DFT results

IrSrKH6 in F-43m | r2SCAN | density: 4.65 g/cm^3 | E_compound − E_competing phases: -40 meV per atom | E_coh: 3.28 eV per atom
Os2BaP2 in I4/mmm | PBEsol with the coupling to phonons | electronic heat capacity coefficient γel: 5.73 mJ/(mol K²)